Simulation summary

Calculations on antipolar orthorhombic (Pbca) Hf0.5Zr0.5O2 doped with 6.25 cat.% Ca, charge-compensated by oxygen vacancies on 3.12% of the O sites (-2% biaxial strain relative to the polar phase's (001) plane, lowest-energy orientation for this phase, one Hf15Zr15Ca2O62 SQS cell) with HSE06 on r2SCAN+rVV10 geometries (remark: not checked against measurements) yield a theoretical band gap (counting any defect levels) of 5.3 eV.
Calculations on the gas-phase oxidative addition Rh(MeCp) + SiH4 → RhH(MeCp)(SiH3) with ωB97X-D3(BJ) (remark: a species has a lower isomer) yield a reaction entropy at 298 K and 1 bar of -153.5 J/(mol K) and a zero-point contribution to the reaction enthalpy of 8.0 kJ/mol.
With PBEsol on HSE06 geometries, we obtain for a W dopant on a Ga site (W_Ga) in indium gallium zinc oxide (InGaZnO4) (space group #10) (Ga and Zn ordered in rows, charge +1, spin 1, about Cs symmetry, nucleus: W with 5 O at 1.88 to 2.14 Å, part of the defect and with the most spin) (remark: transition-metal guests' couplings missed their lab check; much of the isotropic part may be the PAW potential's error; the PAW potential made test molecules' isotropic parts too large; the orbital term is left out, and may be large; the isotropic part lacks core polarization) an isotropic ¹⁸³W hyperfine coupling a of -60.8 MHz.
Calculations on outward S diffusion at Ti(0001) (1.9 S nm⁻², initial state: lowest-energy site 2.15–4.3 Å deep, final state: lowest-energy site ≤ 2.15 Å deep) with r2SCAN+rVV10 + harmonic transition-state theory on rescaled rev-vdW-DF2 geometries and vibrations (remark: not checked against measurements; magnetic, but relaxed without spin) yield a log10 of the rate constant in s⁻¹ (200 °C) of -5.5, a log10 of the rate constant in s⁻¹ (300 °C) of -2.3 and a log10 of the rate constant in s⁻¹ (400 °C) of 0.0.